Cu6V2S4TeSe3 in Cm; PET-MAD-S 1.6 (machine-learned potential); transverse sound velocity vt of the polycrystalline aggregate 2.226 km/s; Debye temperature (elastic) 266.3 K